Simulation summary

Calculations on a gold-on-germanium substitution (Au_Ge) in Heusler FeCo2Ge (1/8 substitution) with DFT-r2SCAN yield a density of states within about 0.4 eV of the Fermi level of 0.303 states/eV per atom, a net spin moment of the cell of 45.15 μB and a largest spin moment on one atom of 3.096 μB.
With PET-MAD-S 1.6 (machine-learned potential), we obtain for a germanium-on-arsenic substitution (Ge_As) (site 2 of 3) in In6As5Sb [P-1, no. 2] (1/10 substitution) a substitution energy of 0.83 eV.
Calculations on a neutral vacancy on the copper sublattice (V_Cu) in BaSrCu2S2F2 [P4mm, no. 99] (pure-element reservoirs, 32-atom supercell) with WC (remark: doubtful: it includes the strain energy of another functional's geometry) yield a formation energy of 0.56 eV.
Calculations on ScFeSi(100) surface [P4/nmm, no. 129] (thickness t = 5.8 Å) with PBEsol+DMFT yield a computed band gap of 0.00 eV.
Calculations on a neutral vacancy on the gold sublattice (V_Au) in LaHfAu2Ga2 [Amm2, no. 38] (24 atoms/cell) with rMS-RPBEl (remark: doubtful: the average over energy may be far from the value at the Fermi level itself, and can even change the other way) yield a density of states within about 0.4 eV of the Fermi level of 0.633 states/eV per atom.
Calculations on Y2PdSe(11-20) surface [R-3m, no. 166] (thickness t = 5.9 Å) with TM yield a density of states within about 0.2 eV of the Fermi level of 0.558 states/eV per atom.
With v2-sregTM, we obtain for Fe5Si [P2/m, no. 10] a density of states within about 0.4 eV of the Fermi level of 0.783 states/eV per atom, a spin polarisation near the Fermi level of 11.84 % and a largest spin moment on one atom of 2.250 μB.
With MACE-MPA-0 (machine-learned potential), we obtain for TiNi3Zn2 [P4/mmm, no. 123] a bulk modulus of 142 GPa.
Calculations on Au5Ag2In3(001) surface [C2/c, no. 15] (thickness t = 7.7 Å) with DFT-r2SCAN yield a work function of 4.45 eV.
Calculations on neutral tellurium on the arsenic site (Te_As) in Sr4As2Te [I4_1/amd, no. 141] (28 atoms/cell) with DFT-r2SCAN yield a computed widest gap near the Fermi level of 1.490 eV and a computed gap between filled and empty levels of 0.000 eV.
Experimentally, undoped SiO2 (amorphous, fused silica) has a band gap of 8.9 eV. With DD-PBE0, we obtain for a carbon-on-silicon substitution (C_Si) (site 1 of 4) in SiO2 [C2, no. 5] (doped with 5% carbon) a computed widest gap near the Fermi level of 10.99 eV and a computed gap between filled and empty levels of 10.99 eV.
With evGW0@PBEsol, we obtain for a tellurium-on-silicon substitution (Te_Si) in Ba3SiO5 [I4/mcm, no. 140] (1/4 substitution) a computed widest gap near the Fermi level of 4.105 eV and a computed gap between filled and empty levels of 4.105 eV.